DFT results

With CAM-B3LYP, we obtain for delafossite CuAlO2 [R-3m] (+2% uniaxial strain along [0001], other dimensions held) a calculated electronic band gap of 6.67 eV.
Calculations on Ta2Nb2VN5 [P-6m2] with TM (remark: doubtful: it includes the strain energy of another functional's geometry) yield a ΔHf of -1.24 eV atom⁻¹.